{"formula": "amorphous SiO2 with 4.1 OH per nm²", "case": "band of the Si-O stretch of OH bonded to Si (mixed with the motion of the slab's own bonds; the lower in wavenumber of 2 such; 2 modes per cell) at the reacting site after the step O-H* + SiH3(NiPr2) → O-SiH3* + HNiPr2, 1.5 nm² cell", "xc": "DFT (PBEsol)", "remark": "not checked against measurements; one small patch, and a learned potential made the glass; the product may have lower forms; rough, from few k-points", "absolute IR intensity A per cell (E ∥ surface, both directions summed) [km/mol]": 310}